First-principles data

r²SCAN predicts that Sr-doped monoclinic ZrO$_2$ (P21/c) with Sr on 6.25% of cation sites and charge-compensating vacancies on 3.12% of O sites (film constrained in plane to the (001) net of the polar phase, biaxially strained by -2%, own lowest-energy orientation, alloy modeled by one Zr$_{30}$Sr$_2$O$_{62}$ SQS) (remark: not checked against measurements) has a minimum pseudocubic lattice parameter of 4.977 angstrom, an intermediate pseudocubic lattice parameter of 5.203 angstrom and a longest cell edge in the pseudocubic setting of 5.435 angstrom.
DFT-LDA gives tetragonal (P42/nmc) ZrO2 with Al on 6.25% of the cation sites and compensating vacancies on 1.56% of the O sites (clamped to the polar phase's (111) plane at -1% biaxial strain, in its own lowest orientation, one quasi-random Zr30Al2O63 cell) (remark: not checked against measurements) a minimum pseudocubic lattice parameter of 5.009 angstrom, an intermediate pseudocubic lattice parameter of 5.016 angstrom and a longest cell edge in the pseudocubic setting of 5.125 angstrom.
DFT-LDA gives antipolar orthorhombic Hf$_{0.5}$Zr$_{0.5}$O$_2$ (space group Pbca) in which niobium substitutes for 6.25% of the cations and nitrogen for 3.12% of the anions (relaxed lattice parameters and positions (zero stress), one Hf$_{15}$Zr$_{15}$Nb$_2$O$_{62}$N$_2$ SQS, no configurational averaging) (remark: not checked against measurements) a minimum pseudocubic lattice parameter of 4.961 angstrom, an intermediate pseudocubic lattice parameter of 5.014 angstrom and a longest cell edge in the pseudocubic setting of 5.187 angstrom.
GGA-PBEsol gives antipolar orthorhombic (Pbca) Hf0.5Zr0.5O2 with La on 6.25% of the cation sites and compensating vacancies on 1.56% of the O sites (clamped to the polar phase's (001) plane at 0% biaxial strain, in its own lowest orientation, one quasi-random Hf15Zr15La2O63 cell) (remark: not checked against measurements) a minimum pseudocubic lattice parameter of 5.060 angstrom, an intermediate pseudocubic lattice parameter of 5.090 angstrom and a longest cell edge in the pseudocubic setting of 5.271 angstrom.
DFT-LDA gives monoclinic (P21/c) HfO2 with Sc on 18.8% of the cation sites and compensating vacancies on 4.69% of the O sites (stress-free, one quasi-random Hf26Sc6O61 cell) (remark: not checked against measurements) a minimum pseudocubic lattice parameter of 5.074 angstrom, an intermediate pseudocubic lattice parameter of 5.109 angstrom and a longest cell edge in the pseudocubic setting of 5.209 angstrom.
DFT-LDA predicts that Mg-doped monoclinic Hf$_{0.5}$Zr$_{0.5}$O$_2$ (P21/c) with Mg on 3.12% of cation sites and charge-compensating vacancies on 1.56% of O sites (film constrained in plane to the (001) net of the polar phase, biaxially strained by -1%, own lowest-energy orientation, alloy modeled by one Zr$_{16}$Hf$_{15}$MgO$_{63}$ SQS) (remark: not checked against measurements) has a minimum pseudocubic lattice parameter of 4.946 angstrom, an intermediate pseudocubic lattice parameter of 5.136 angstrom and a longest cell edge in the pseudocubic setting of 5.267 angstrom.
r2SCAN+rVV10 gives Gd-substituted Pbca Hf$_{0.5}$Zr$_{0.5}$O$_2$ (antipolar orthorhombic), Gd/(all cations) = 12.5%, compensating O vacancy site fraction = 3.12% (relaxed lattice parameters and positions (zero stress), one Hf$_{14}$Zr$_{14}$Gd$_4$O$_{62}$ SQS, no configurational averaging) (remark: not checked against measurements) a minimum pseudocubic lattice parameter of 5.071 angstrom, an intermediate pseudocubic lattice parameter of 5.135 angstrom and a longest cell edge in the pseudocubic setting of 5.268 angstrom.
GGA-PBEsol gives Al-doped monoclinic Hf$_{0.5}$Zr$_{0.5}$O$_2$ (P21/c) with Al on 6.25% of cation sites and charge-compensating vacancies on 1.56% of O sites (film constrained in plane to the (001) net of the polar phase, biaxially strained by -1%, own lowest-energy orientation, alloy modeled by one Hf$_{15}$Zr$_{15}$Al$_2$O$_{63}$ SQS) (remark: not checked against measurements) a minimum pseudocubic lattice parameter of 4.964 angstrom, an intermediate pseudocubic lattice parameter of 5.178 angstrom and a longest cell edge in the pseudocubic setting of 5.302 angstrom.
r2SCAN+rVV10 predicts that t-phase ZrO$_2$ (space group P42/nmc) with 6.25 cation% Sn (relaxed lattice parameters and positions (zero stress), one Zr$_{30}$Sn$_2$O$_{64}$ SQS, no configurational averaging) (remark: not checked against measurements) has a minimum pseudocubic lattice parameter of 5.083 angstrom, an intermediate pseudocubic lattice parameter of 5.083 angstrom and a longest cell edge in the pseudocubic setting of 5.217 angstrom.
r2SCAN+rVV10 gives Hf$_{0.5}$Zr$_{0.5}$O$_2$ in the tetragonal P42/nmc structure with Ba replacing 3.12% of the cations, charge-balanced by vacancies on 1.56% of the O sites (film constrained in plane to the (111) net of the polar phase, biaxially strained by -1%, own lowest-energy orientation, alloy modeled by one Zr$_{16}$Hf$_{15}$BaO$_{63}$ SQS) (remark: not checked against measurements; the tetragonal cell is distorted, and is tetragonal only on average) a minimum pseudocubic lattice parameter of 5.102 angstrom, an intermediate pseudocubic lattice parameter of 5.121 angstrom and a longest cell edge in the pseudocubic setting of 5.150 angstrom.
DFT-LDA predicts that Hf$_{0.5}$Zr$_{0.5}$O$_2$ in the tetragonal P42/nmc structure with Y replacing 6.25% of the cations, charge-balanced by vacancies on 1.56% of the O sites (film constrained in plane to the (111) net of the polar phase, biaxially strained by -3%, own lowest-energy orientation, alloy modeled by one Hf$_{15}$Zr$_{15}$Y$_2$O$_{63}$ SQS) (remark: not checked against measurements; the tetragonal cell is distorted, and is tetragonal only on average) has a minimum pseudocubic lattice parameter of 5.032 angstrom, an intermediate pseudocubic lattice parameter of 5.049 angstrom and a longest cell edge in the pseudocubic setting of 5.120 angstrom.
DFT-LDA predicts that tetragonal ZrO$_2$ in P42/nmc with La at 6.25% of the cation sites, compensating O vacancies at 1.56% and non-compensating O vacancies at 1.56% of the O sites (relaxed lattice parameters and positions (zero stress), one Zr$_{30}$La$_2$O$_{62}$ SQS, no configurational averaging) (remark: not checked against measurements) has a minimum pseudocubic lattice parameter of 5.060 angstrom, an intermediate pseudocubic lattice parameter of 5.071 angstrom and a longest cell edge in the pseudocubic setting of 5.134 angstrom.
DFT-LDA predicts that Hf$_{0.5}$Zr$_{0.5}$O$_2$:Gd (Pca2₁, 6.25% cation-site substitution, 1.56% of O sites vacant for charge balance) (film constrained in plane to the (111) net of the polar phase, biaxially strained by +2%, own lowest-energy orientation, alloy modeled by one Hf$_{15}$Zr$_{15}$Gd$_2$O$_{63}$ SQS) (remark: not checked against measurements) has a minimum pseudocubic lattice parameter of 5.059 angstrom, an intermediate pseudocubic lattice parameter of 5.079 angstrom and a longest cell edge in the pseudocubic setting of 5.249 angstrom.
GGA-PBEsol predicts that Gd-substituted Pbca ZrO$_2$ (antipolar orthorhombic), Gd/(all cations) = 6.25%, compensating O vacancy site fraction = 1.56% (film constrained in plane to the (001) net of the polar phase, biaxially strained by -3%, own lowest-energy orientation, alloy modeled by one Zr$_{30}$Gd$_2$O$_{63}$ SQS) (remark: not checked against measurements) has a minimum pseudocubic lattice parameter of 4.924 angstrom, an intermediate pseudocubic lattice parameter of 5.104 angstrom and a longest cell edge in the pseudocubic setting of 5.315 angstrom.
DFT-LDA predicts that HfO$_2$ with the monoclinic P21/c structure and 3.12% cationic substitution by Ce (relaxed lattice parameters and positions (zero stress), one Hf$_{31}$CeO$_{64}$ SQS, no configurational averaging) has a minimum pseudocubic lattice parameter of 5.064 angstrom, an intermediate pseudocubic lattice parameter of 5.153 angstrom and a longest cell edge in the pseudocubic setting of 5.225 angstrom.
DFT-LDA predicts that tetragonal (P42/nmc) Hf0.5Zr0.5O2 with Sc on 12.5% of the cation sites and compensating vacancies on 3.12% of the O sites (clamped to the polar phase's (001) plane at 0% biaxial strain, in its own lowest orientation, one quasi-random Hf14Zr14Sc4O62 cell) (remark: not checked against measurements) has a minimum pseudocubic lattice parameter of 5.000 angstrom, an intermediate pseudocubic lattice parameter of 5.006 angstrom and a longest cell edge in the pseudocubic setting of 5.142 angstrom.
r²SCAN gives monoclinic (P21/c) ZrO$_2$ where Y occupies 3.12% of the cation sites and F occupies 1.56% of the anion sites (relaxed lattice parameters and positions (zero stress), one Zr$_{31}$YO$_{63}$F SQS, no configurational averaging) (remark: not checked against measurements) a minimum pseudocubic lattice parameter of 5.168 angstrom, an intermediate pseudocubic lattice parameter of 5.226 angstrom and a longest cell edge in the pseudocubic setting of 5.345 angstrom.
r2SCAN+rVV10 predicts that non-polar orthorhombic (Pbcn) HfO2 with Sn on 37.5% of the cation sites (stress-free, one quasi-random Hf20Sn12O64 cell) (remark: not checked against measurements) has a minimum pseudocubic lattice parameter of 4.856 angstrom, an intermediate pseudocubic lattice parameter of 5.202 angstrom and a longest cell edge in the pseudocubic setting of 5.708 angstrom.
DFT-LDA gives HfO$_2$ in the tetragonal P42/nmc structure with La replacing 6.25% of the cations, charge-balanced by vacancies on 1.56% of the O sites (film constrained in plane to the (111) net of the polar phase, biaxially strained by +1%, own lowest-energy orientation, alloy modeled by one Hf$_{30}$La$_2$O$_{63}$ SQS) (remark: not checked against measurements; the tetragonal cell is distorted, and is tetragonal only on average) a minimum pseudocubic lattice parameter of 5.068 angstrom, an intermediate pseudocubic lattice parameter of 5.089 angstrom and a longest cell edge in the pseudocubic setting of 5.124 angstrom.
r²SCAN gives antipolar orthorhombic (Pbca) HfO$_2$ doped with 6.25 cat.% Si (film constrained in plane to the (001) net of the polar phase, biaxially strained by -3%, own lowest-energy orientation, alloy modeled by one Hf$_{30}$Si$_2$O$_{64}$ SQS) (remark: not checked against measurements) a minimum pseudocubic lattice parameter of 4.847 angstrom, an intermediate pseudocubic lattice parameter of 5.139 angstrom and a longest cell edge in the pseudocubic setting of 5.220 angstrom.
r2SCAN+rVV10 predicts that ZrO$_2$ with the monoclinic P21/c structure and 25% cationic substitution by Sn (relaxed lattice parameters and positions (zero stress), one Zr$_{24}$Sn$_8$O$_{64}$ SQS, no configurational averaging) (remark: not checked against measurements) has a minimum pseudocubic lattice parameter of 5.117 angstrom, an intermediate pseudocubic lattice parameter of 5.147 angstrom and a longest cell edge in the pseudocubic setting of 5.402 angstrom.
DFT-LDA predicts that tetragonal (P42/nmc) Hf0.5Zr0.5O2 with Te on 6.25% of the cation sites (stress-free, one quasi-random Hf15Zr15Te2O64 cell) (remark: not checked against measurements) has a minimum pseudocubic lattice parameter of 5.036 angstrom, an intermediate pseudocubic lattice parameter of 5.039 angstrom and a longest cell edge in the pseudocubic setting of 5.125 angstrom.
DFT-LDA gives non-polar orthorhombic (Pbcn) Hf0.5Zr0.5O2 (stress-free, one quasi-random Hf16Zr16O64 cell) a minimum pseudocubic lattice parameter of 4.946 angstrom, an intermediate pseudocubic lattice parameter of 5.132 angstrom and a longest cell edge in the pseudocubic setting of 5.583 angstrom.
r2SCAN+rVV10 gives the antipolar Pbca phase of HfO$_2$ with 12.5% of the cations replaced by Al, another 6.25% by Ti and 3.12% of the O atoms removed for charge compensation (relaxed lattice parameters and positions (zero stress), one Hf$_{26}$Al$_4$Ti$_2$O$_{62}$ SQS, no configurational averaging) (remark: not checked against measurements) a minimum pseudocubic lattice parameter of 4.942 angstrom, an intermediate pseudocubic lattice parameter of 5.003 angstrom and a longest cell edge in the pseudocubic setting of 5.150 angstrom.